Calculations on [SiF$_4$(OH)$_2$]²⁻(aq) (geometry: octahedral, multiplicity: 1) with ωB97M-V/SMD//B3LYP-D4 with no outer waters yield a WBI_min(Si–F) of 0.47, a maximum Si–F Wiberg bond index of 0.48 and a WBI(Si–OH) of 0.56.
Calculations on aqueous [SiF4(H2O)2] (octahedral, singlet) with ωB97M-V/SMD//B3LYP-D4 with no outer waters yield a WBI_min(Si–F) of 0.54, a maximum Si–F Wiberg bond index of 0.56, a Si–O$_w$ Wiberg bond index (min) of 0.36 and a max. WBI(Si–OH2) of 0.37.